Simulation summary

Pd7Bi2 [P42/mnm, No. 136] was studied in DFT (r2SCAN), where its per-atom electron population of the occupied Pd(4d) states equals 9.4, its centre of gravity of the occupied Pd 4d states with respect to the Fermi energy equals -2.55 eV, its per-atom electron population of the occupied Bi(6s) states equals 1.7, its centre of gravity of the occupied Bi 6s states with respect to the Fermi energy equals -11.27 eV, its per-atom electron population of the occupied Bi(6p) states equals 3.0 and its centre of gravity of the occupied Bi 6p states with respect to the Fermi energy equals -4.30 eV.

NaLaScNbO6 [C2/m, No. 12] was studied in DFT (r2SCAN), where its per-atom electron population of the occupied Nb(4d) states equals 2.5, its VBM-referenced center of mass of the occupied Nb 4d partial DOS equals -3.48 eV, its per-atom electron population of the occupied O(2p) states equals 4.9 and its VBM-referenced center of mass of the occupied O 2p partial DOS equals -1.88 eV.

Within DFT (r2SCAN), eta-Nb3Ni2Si is found to have a per-atom electron population of the occupied Nb(4d) states of 4.3, a centre of gravity of the occupied Nb 4d states with respect to the Fermi energy of -2.27 eV, a per-atom electron population of the occupied Ni(3d) states of 8.8, a centre of gravity of the occupied Ni 3d states with respect to the Fermi energy of -2.55 eV, a per-atom electron population of the occupied Si(3p) states of 3.1 and a centre of gravity of the occupied Si 3p states with respect to the Fermi energy of -4.29 eV.

Within r²SCAN+U+rVV10, TlCrI4 [C2/c, No. 15] is found to have a per-atom electron population of the occupied Tl(6s) states of 2.0, a VBM-referenced center of mass of the occupied Tl 6s partial DOS of -4.33 eV, a per-atom electron population of the occupied Tl(6p) states of 0.9, a per-atom electron population of the occupied Cr(3d) states of 4.7, a VBM-referenced center of mass of the occupied Cr 3d partial DOS of -2.59 eV and a per-atom electron population of the occupied I(5p) states of 5.3.

Within DFT (r2SCAN), Ac2PtN2 [I4/mmm, No. 139] is found to have a per-atom electron population of the occupied Pt(5d) states of 8.7, a VBM-referenced center of mass of the occupied Pt 5d partial DOS of -2.78 eV, a per-atom electron population of the occupied Ac(6d) states of 1.5, a VBM-referenced center of mass of the occupied Ac 6d partial DOS of -2.54 eV, a per-atom electron population of the occupied Ac(5f) states of 0.4 and a VBM-referenced center of mass of the occupied Ac 5f partial DOS of -2.27 eV.

KNp(SO4)2 [P-1, No. 2] was studied in r²SCAN+U, where its per-atom electron population of the occupied K(3p) states equals 6.0, its VBM-referenced center of mass of the occupied K 3p partial DOS equals -12.60 eV, its per-atom electron population of the occupied Np(6d) states equals 1.1, its VBM-referenced center of mass of the occupied Np 6d partial DOS equals -6.16 eV, its per-atom electron population of the occupied Np(5f) states equals 4.2 and its VBM-referenced center of mass of the occupied Np 5f partial DOS equals -0.13 eV.

Within DFT (r2SCAN), monoclinic Ba2CuSi2O7 is found to have a per-atom electron population of the occupied Ba(5p) states of 5.9, a VBM-referenced center of mass of the occupied Ba 5p partial DOS of -11.03 eV, a per-atom electron population of the occupied Cu(3d) states of 9.2, a VBM-referenced center of mass of the occupied Cu 3d partial DOS of -1.65 eV, a per-atom electron population of the occupied Si(3p) states of 0.9 and a VBM-referenced center of mass of the occupied Si 3p partial DOS of -4.50 eV.

Rb3ZnB5O10 [P21/c] was studied in DFT (r2SCAN), where its per-atom electron population of the occupied O(2p) states equals 5.0 and its VBM-referenced center of mass of the occupied O 2p partial DOS equals -2.75 eV.

Hf3Ni4Bi2Sb2 [I-42m, No. 121] was studied in DFT (r2SCAN), where its per-atom electron population of the occupied Bi(6p) states equals 3.6, its VBM-referenced center of mass of the occupied Bi 6p partial DOS equals -3.35 eV, its per-atom electron population of the occupied Sb(5s) states equals 1.5, its VBM-referenced center of mass of the occupied Sb 5s partial DOS equals -9.77 eV, its per-atom electron population of the occupied Sb(5p) states equals 3.8 and its VBM-referenced center of mass of the occupied Sb 5p partial DOS equals -3.04 eV.

SrTbAl3O7 [Cmm2, No. 35] was studied in DFT (r2SCAN), where its per-atom electron population of the occupied Tb(5d) states equals 1.1, its VBM-referenced center of mass of the occupied Tb 5d partial DOS equals -2.20 eV, its per-atom electron population of the occupied Al(3p) states equals 0.7, its VBM-referenced center of mass of the occupied Al 3p partial DOS equals -2.89 eV, its per-atom electron population of the occupied O(2p) states equals 5.2 and its VBM-referenced center of mass of the occupied O 2p partial DOS equals -1.83 eV.

Ni2ScGeO6 [P1, No. 1] was studied in r²SCAN+U, where its per-atom electron population of the occupied Ge(4p) states equals 0.9, its VBM-referenced center of mass of the occupied Ge 4p partial DOS equals -5.07 eV, its per-atom electron population of the occupied O(2p) states equals 5.0 and its VBM-referenced center of mass of the occupied O 2p partial DOS equals -3.16 eV.

YScNi2Al4 [Amm2, No. 38] was studied in DFT (r2SCAN), where its per-atom electron population of the occupied Y(4d) states equals 2.3, its centre of gravity of the occupied Y 4d states with respect to the Fermi energy equals -2.31 eV, its per-atom electron population of the occupied Sc(3d) states equals 1.8, its centre of gravity of the occupied Sc 3d states with respect to the Fermi energy equals -1.76 eV, its per-atom electron population of the occupied Ni(3d) states equals 8.9 and its centre of gravity of the occupied Ni 3d states with respect to the Fermi energy equals -2.21 eV.